Calculations on NaCl-type yttrium bismuthide with r2SCAN+rVV10 yield a D$_{calc}$ of 7.94 g/cm^3, an E$_{coh}$ of 4.59 eV atom⁻¹ and a DOS at the Fermi level of 0.115 per eV per atom.

With r2SCAN, we obtain for the cesium sodium zinc oxide CsNaZn$_{3}$O$_{4}$ (Cm, no. 8) a D$_{calc}$ of 5.41 g/cm^3, an energy above the convex hull of competing phases of 20 meV/atom and an E$_{coh}$ of 3.49 eV atom⁻¹.

With r2SCAN+rVV10, we obtain for cubic Ca$_{3}$AsN a D$_{calc}$ of 3.30 g/cm^3, an energy above the convex hull of competing phases of 6 meV/atom and an E$_{coh}$ of 4.22 eV atom⁻¹.

Calculations on double perovskite La$_{2}$NiIrO$_{6}$ with r2SCAN+U yield a D$_{calc}$ of 8.34 g/cm^3 and an energy above the convex hull of competing phases of -4 meV/atom.

Calculations on the nickel iron sulfide NiFeS$_{4}$ (P2$_{1}$/c, no. 14) with r2SCAN yield a D$_{calc}$ of 4.74 g/cm^3, an energy above the convex hull of competing phases of 14 meV/atom and an E$_{coh}$ of 3.98 eV atom⁻¹.

Calculations on intermetallic Cr$_{2}$Ir (Fd$\bar{3}$m, no. 227) with r2SCAN yield a D$_{calc}$ of 13.50 g/cm^3, an energy above the convex hull of competing phases of 212 meV/atom, an E$_{coh}$ of 4.65 eV atom⁻¹ and a DOS at the Fermi level of 0.63 per eV per atom.

With r2SCAN, we obtain for the gallium aluminum nitride GaAl$_{2}$N$_{3}$ (Cm, no. 8) a D$_{calc}$ of 4.27 g/cm^3, an energy above the convex hull of competing phases of 6 meV/atom and an E$_{coh}$ of 5.36 eV atom⁻¹.

Calculations on L21 Co$_{2}$MnSn with r2SCAN yield a D$_{calc}$ of 9.19 g/cm^3, an energy above the convex hull of competing phases of -19 meV/atom, an E$_{coh}$ of 4.12 eV atom⁻¹ and a DOS at the Fermi level of 0.38 per eV per atom.

Calculations on intermetallic LiTiCoSn (F$\bar{4}$3m, no. 216) with r2SCAN yield a D$_{calc}$ of 6.92 g/cm^3, an energy above the convex hull of competing phases of 25 meV/atom and an E$_{coh}$ of 3.95 eV atom⁻¹.

With r2SCAN, we obtain for AlHf4N3 (P63/mmc) a D$_{calc}$ of 11.94 g/cm^3, an energy above the convex hull of competing phases of 21 meV/atom, an E$_{coh}$ of 6.97 eV atom⁻¹ and a DOS at the Fermi level of 0.23 per eV per atom.

With r2SCAN+U, we obtain for NaV4O8 (Cm) a D$_{calc}$ of 4.07 g/cm^3 and an energy above the convex hull of competing phases of 47 meV/atom.

Calculations on intermetallic TaMnCo$_{4}$ (F$\bar{4}$3m, no. 216) with r2SCAN yield a D$_{calc}$ of 10.62 g/cm^3, an energy above the convex hull of competing phases of 36 meV/atom, an E$_{coh}$ of 5.17 eV atom⁻¹ and a DOS at the Fermi level of 0.85 per eV per atom.

Calculations on the strontium copper rhodium oxide Sr$_{3}$CuRhO$_{6}$ (C2/c, no. 15) with r2SCAN yield a D$_{calc}$ of 5.82 g/cm^3, an energy above the convex hull of competing phases of -5 meV/atom and an E$_{coh}$ of 5.02 eV atom⁻¹.

Calculations on Cd4ZnTe5 (I-4) with r2SCAN+rVV10 yield a D$_{calc}$ of 5.77 g/cm^3, an energy above the convex hull of competing phases of 3 meV/atom and an E$_{coh}$ of 2.47 eV atom⁻¹.

With r2SCAN, we obtain for the barium iron oxide Ba$_{4}$Fe$_{4}$O$_{11}$ (P1, no. 1) a D$_{calc}$ of 6.01 g/cm^3, an energy above the convex hull of competing phases of 9 meV/atom and an E$_{coh}$ of 5.35 eV atom⁻¹.

With r2SCAN, we obtain for chalcopyrite lithium gallium telluride a D$_{calc}$ of 4.59 g/cm^3, an energy above the convex hull of competing phases of -30 meV/atom and an E$_{coh}$ of 2.98 eV atom⁻¹.